Simulation summary

- Li$_4$CrO$_4$ (space group No. 63): r2SCAN meta-GGA (remark: the magnetic order is undecided) largest atomic moment 1.51 μB, magnetisation 0.00 T, lead of parallel spins over the best other order 0.0 meV per magnetic atom
- KTlO$_2$ (space group No. 166): GGA-PBEsol volume 15.6 Å³ per atom